Simulation summary

Q: What does ωB97M-V/SMD//B3LYP-D4 with no outer waters give for aqueous [Sn(C6H4O2)(OH)]⁻ (distorted trigonal pyramidal, singlet, ligand bound by 2 phenolic O; ligand, in any protonation state: catecholate)?
A: The Wiberg bond index between Sn and the ligand's phenolic O is 0.50 and the Sn–OH Wiberg bond index is 0.59.